First-principles data

- RbCsSe (P4/nmm, #129): GGA-PBEsol elastic constant C33 32.27 GPa, elastic constant C44 2.39 GPa, Poisson's ratio (Hill average) 0.335, longitudinal speed of sound in a polycrystal 2.162 km/s, transverse speed of sound in a polycrystal 1.077 km/s, elastic Debye temperature 104.2 K
- BaTaNO2 (P4mm): GGA-PBEsol elastic constant C33 152.3 GPa, elastic constant C44 105.0 GPa, Poisson's ratio (Hill average) 0.232, longitudinal speed of sound in a polycrystal 5.687 km/s, transverse speed of sound in a polycrystal 3.361 km/s, elastic Debye temperature 461.2 K
- Sr2CaS3 (P-3m1, #164): r²SCAN elastic constant C33 95.37 GPa, elastic constant C44 44.56 GPa, Poisson's ratio (Hill average) 0.225, longitudinal speed of sound in a polycrystal 5.627 km/s, transverse speed of sound in a polycrystal 3.353 km/s, elastic Debye temperature 372.4 K
- Sb4Se4Br3Cl (P3m1, #156): rVV10 elastic constant C33 32.63 GPa, elastic constant C44 11.90 GPa, highest zone-centre vibration of the computed cell 202.2 cm⁻¹, energy of mixing from SbSeCl and SbSeBr in the P3m1 structure 1.278 meV/atom, Poisson's ratio (Hill average) 0.281
- CaTaIr2Al (I-4m2, #119): HSE12s elastic constant C33 235.8 GPa, elastic constant C44 33.35 GPa, Poisson's ratio (Hill average) 0.367, longitudinal speed of sound in a polycrystal 4.329 km/s, transverse speed of sound in a polycrystal 1.981 km/s, elastic Debye temperature 248.6 K
- W8Hg (I4/mmm, #139): GGA-PBEsol elastic constant C33 461.9 GPa, elastic constant C44 134.3 GPa, Poisson's ratio (Hill average) 0.359
- K3H2Br (P-3m1, #164): GGA-PBEsol elastic constant C33 24.41 GPa, elastic constant C44 11.32 GPa, Poisson's ratio (Hill average) 0.234, longitudinal speed of sound in a polycrystal 3.538 km/s, transverse speed of sound in a polycrystal 2.084 km/s, elastic Debye temperature 230.4 K
- NaSr2InI6 (R3, #146): GGA-PBEsol elastic constant C33 19.01 GPa, elastic constant C44 5.84 GPa, highest zone-centre vibration of the computed cell 129.6 cm⁻¹, Poisson's ratio (Hill average) 0.383, longitudinal speed of sound in a polycrystal 2.260 km/s, transverse speed of sound in a polycrystal 0.984 km/s
- CaPdAlSi2 (I-4m2, #119): GGA-PBEsol elastic constant C33 214.9 GPa, elastic constant C44 64.20 GPa, Drude plasma energy (mean over directions) 4.451 eV, Drude plasma energy (in the basal plane) 4.725 eV, Drude plasma energy (along c) 3.846 eV, resistivity times mean free path, ρλ (mean over directions) 19.70 10⁻¹⁶ Ω m²
- Mg2Sc2Cu (I4/mmm, #139): HSE elastic constant C33 62.35 GPa, elastic constant C44 57.73 GPa, Poisson's ratio (Hill average) 0.234, longitudinal speed of sound in a polycrystal 5.709 km/s, transverse speed of sound in a polycrystal 3.365 km/s, elastic Debye temperature 402.8 K
- Co2VSi2 (I4/mmm): GGA-PBEsol elastic constant C33 371.0 GPa, elastic constant C44 61.88 GPa, Poisson's ratio (Hill average) 0.324, longitudinal speed of sound in a polycrystal 7.113 km/s, transverse speed of sound in a polycrystal 3.629 km/s, elastic Debye temperature 528.1 K
- BaLiSn (P6_3/mmc, #194): GGA-PBEsol elastic constant C33 19.61 GPa, elastic constant C44 6.45 GPa, Drude plasma energy (mean over directions) 3.059 eV, Drude plasma energy (in the basal plane) 2.586 eV, Drude plasma energy (along c) 3.835 eV, resistivity times mean free path, ρλ (mean over directions) 17.49 10⁻¹⁶ Ω m²